First-principles data

At the r2SCAN level, La2CrMoO8 (No. 5) (+3% uniaxial strain along [001], other dimensions held) shows a frequency of the lowest Γ-point optical mode (negative values denote imaginary frequencies) of 88.36 cm⁻¹.
According to PBEsol, RbYTe2 (No. 166) has a frequency of the lowest Γ-point optical mode (negative values denote imaginary frequencies) of 66.62 cm⁻¹, an average ε∞ of 6.809, a n_avg (long-wavelength limit, mean over directions) of 2.609 and a birefringence (ne − no) of -0.442.
At the r2SCAN level, YSc5WO12 (P1) (+2% biaxial strain in the (001) plane) shows a frequency of the lowest Γ-point optical mode (negative values denote imaginary frequencies) of 112.7 cm⁻¹, an average ε∞ of 4.698 and a n_avg (long-wavelength limit, mean over directions) of 2.167.
At the PBEsol level, HfNi4 (I4/m) shows a frequency of the lowest Γ-point optical mode (negative values denote imaginary frequencies) of 150.4 cm⁻¹.
According to HSE06, Fr2K3I2Br3 (No. 12) has a frequency of the lowest Γ-point optical mode (negative values denote imaginary frequencies) of 21.85 cm⁻¹.
At the PBEsol level, magnesium metavanadate (No. 12) shows a frequency of the lowest Γ-point optical mode (negative values denote imaginary frequencies) of 90.99 cm⁻¹.
At the PBEsol level, Y2AsO2 (I4/mmm) shows a frequency of the lowest Γ-point optical mode (negative values denote imaginary frequencies) of 71.96 cm⁻¹.
At the r2SCAN level, Na2PbCl4 (No. 65) shows a frequency of the lowest Γ-point optical mode (negative values denote imaginary frequencies) of 42.58 cm⁻¹, an average ε∞ of 2.930 and a n_avg (long-wavelength limit, mean over directions) of 1.712.
At the rev-vdW-DF2 level, litharge (lead(II) oxide) (+1.5% uniaxial strain along [001]) shows a frequency of the lowest Γ-point optical mode (negative values denote imaginary frequencies) of 81.24 cm⁻¹, a lattice thermal conductivity at 300 K, averaged over x, y and z of 6.955 W/m-K, a κL (⊥ c, 300 K) of 9.804 W/m-K, a κph ∥ c at 300 K of 1.258 W/m-K and a mean phonon thermal conductivity κph at 300 K, excluding phonon-isotope scattering of 6.963 W/m-K. Experiment gives unstrained PbO (phase not stated) a thermal conductivity of 2.77 W/(m K) (ceramic, 311 K, not fully dense, bulk density 7.98 g/cm3, high vacuum apparatus), a thermal conductivity of 2.8 W/(m K) (298 K) and a thermal conductivity of 2.9 W/(m K) (polycrystal, 311 K).
At the SevenNet-0 (machine-learned potential) level, Zr2PdSi2 (No. 71) shows a frequency of the lowest Γ-point optical mode (negative values denote imaginary frequencies) of 97.54 cm⁻¹.
According to HSEsol, linzhiite (iron disilicide) (+2% uniaxial strain along [001], other dimensions held) has a frequency of the lowest Γ-point optical mode (negative values denote imaginary frequencies) of 231.8 cm⁻¹.
At the r2SCAN level, MgCd2Zn4O7 (No. 8) (+1% biaxial strain in the (001) plane) shows a frequency of the lowest Γ-point optical mode (negative values denote imaginary frequencies) of 54.90 cm⁻¹.